Calculated properties

Crystal  System  Functional  Remark  Result
non-crystalline SiO$_{2}$ with 4.1 surface OH groups per square nanometer  reaction O-[C3H9Si]* + HfCpCl3 → O-Hf(C5H5)Cl2* + [C3H9Si]Cl (HfCpCl3 = trichloro(cyclopentadienyl)hafnium) at a full inhibitor layer of (dimethylamino)trimethylsilane (bound by SiMe3(NMe2) + H* → SiC3H9* + C2H7N; 2.8 per nm²), less one molecule per cell,, surface cell area 1.45 nm²  r2SCAN+rVV10  not checked against measurements; one patch of a glass that a learned potential made; the slab has a lower form  transition-state energy relative to the separated reactants 1.14 eV; reaction barrier from the adsorbed state 1.89 eV; reaction energy with the products still adsorbed, referenced to the separated reactants 0.07 eV; overall energy change of reaction from isolated reactants to isolated products -0.17 eV
non-crystalline Al$_{2}$O$_{3}$ with 7.2 surface OH groups per square nanometer  reaction O-H* + MoO2Cl2 → O-MoO2Cl* + HCl at a full inhibitor layer of hexamethyldisilazane (bound by SiMe3(NHSiMe3) + H* → SiC3H9* + SiC3H11N; 2.7 per nm²), less one molecule per cell,, surface cell area 1.11 nm²  r2SCAN+rVV10  not checked against measurements; one patch of a glass that a learned potential made; the slab has a lower form  transition-state energy relative to the separated reactants -0.07 eV; reaction barrier from the adsorbed state 1.18 eV; reaction energy with the products still adsorbed, referenced to the separated reactants -0.63 eV; overall energy change of reaction from isolated reactants to isolated products -0.24 eV
non-crystalline Si$_{3}$N$_{4}$ with 4.3 surface NH$_{2}$ and 4.3 surface NH per square nanometer  reaction [C4H10O3Si]H* + HfCl4 → [C4H10O3Si]HfCl3* + HCl at a full inhibitor layer of butyltrihydroxysilane (bound by Si(nBu)(OH)3 + NH2* → SiC4H11O3* + NH3; 3.4 per nm²), surface cell area 1.16 nm²  optB88-vdW//r2SCAN+rVV10  not checked against measurements; from a constrained structure, not a true saddle; its edge-sharing tetrahedra may be unusually reactive; one patch of a glass that a learned potential made; the slab has a lower form; the top may be a constrained point on the way into the layer  transition-state energy relative to the separated reactants -0.69 eV
bare Ru(0001)  reaction [C6H17N2Si]* + HfI4 → I* + [C6H17N2Si]HfI3* at a full inhibitor layer of bis(dimethylamino)dimethylsilane (bound by SiMe2(NMe2)2 → SiC6H17N2* + ½ H2; 1.9 per nm²), 1.57 nm² cell  optB88-vdW//r2SCAN+rVV10  not checked against measurements; a higher saddle may lie on the way; an unconfirmed saddle  transition-state energy relative to the separated reactants -0.06 eV; reaction barrier from the adsorbed state 0.57 eV
W (110), bare  reaction [C2H3O2]* + Mo(CO)6 → [C2H3O2]Mo(CO)5* + CO at a full inhibitor layer of acetic acid (bound by AcOH → C2H3O2* + ½ H2; 7.4 per nm²), less one molecule per cell,, surface cell area 1.48 nm²  rev-vdW-DF2//r2SCAN+rVV10  not checked against measurements; a lower path may exist  transition-state energy relative to the separated reactants 1.79 eV; reaction barrier from the adsorbed state 2.10 eV
amorphous HfO2 with 6.7 OH per nm²  reaction O-H* + MoCl5 → O-MoCl4* + HCl at a full inhibitor layer of (dimethylamino)trimethylsilane (bound by SiMe3(NMe2) + H* → SiC3H9* + C2H7N; 2.5 per nm²), 1.19 nm² cell  HSE06-D3(BJ)//r2SCAN+rVV10  not checked against measurements; from a constrained structure, not a true saddle; one patch of a glass that a learned potential made  transition-state energy relative to the separated reactants -0.46 eV; reaction barrier from the adsorbed state 0.48 eV; transition-state destabilization by the inhibitor (positive if raised), inhibited minus uninhibited surface at their respective best sites 1.90 eV
bare TiN(100) slab  reaction Ru(tmm)(CO)3 → Ru(tmm)(CO)2* + CO* (Ru(tmm)(CO)3 = tricarbonyl(trimethylenemethane)ruthenium) at a full inhibitor layer of thiophene (bound by thiophene → C4H3S* + ½ H2; 3.9 per nm²), surface cell area 1.78 nm²  rev-vdW-DF2//r2SCAN+rVV10  not checked against measurements; from a constrained structure, not a true saddle; its electronic state is in doubt; the top may be a constrained point on the way into the layer  transition-state energy relative to the separated reactants 1.28 eV; reaction barrier from the adsorbed state 1.86 eV; transition-state destabilization by the inhibitor (positive if raised), inhibited minus uninhibited surface at their respective best sites 1.58 eV
bare Mo(110)  reaction MoCp2H2 → C10H11Mo* + H* (by C-H scission; MoCp2H2 = bis(cyclopentadienyl)dihydridomolybdenum) at a full inhibitor layer of butanethiol (bound by BuSH → C4H9S* + ½ H2; 5.9 per nm²), 1.54 nm² cell  r2SCAN+rVV10  not checked against measurements; a structure isn't fully relaxed; from a constrained structure, not a true saddle; the inhibitors move aside, over an unknown barrier  transition-state energy relative to the separated reactants 4.73 eV; reaction barrier from the adsorbed state 5.13 eV; transition-state destabilization by the inhibitor (positive if raised), inhibited minus uninhibited surface at their respective best sites 7.82 eV
Cu (111), bare  reaction Ru(EtCp)2 → C14H17Ru* + H* (by C-H scission; Ru(EtCp)2 = bis(ethylcyclopentadienyl)ruthenium) at a full inhibitor layer of trichloro(propyl)silane (bound by Si(nPr)Cl3 → SiC3H7Cl2* + Cl*; 2.0 per nm²), surface cell area 1.48 nm²  r2SCAN+rVV10  not checked against measurements; an unconfirmed saddle; the inhibitors move aside, over an unknown barrier  transition-state energy relative to the separated reactants 0.65 eV; reaction barrier from the adsorbed state 1.50 eV; transition-state destabilization by the inhibitor (positive if raised), inhibited minus uninhibited surface at their respective best sites 0.69 eV